DFT results

Calculations on an O atom (bonded to 2 In and 1 Ga; 2.78 Å from the defect) at interstitial H (charge -1; as H on metal; nearest metals In at 1.9 Å, In at 2.0 Å, In at 3.6 Å, In at 3.7 Å and In at 3.7 Å) in amorphous InGaZnO4 of low density (5.53 g/cm³) with LAK on r2SCAN geometries (remark: such values missed their lab check; a learned potential made the glass; usually not the lowest form at this charge) yield an oxygen-17 quadrupolar coupling C_Q of 5.07 MHz.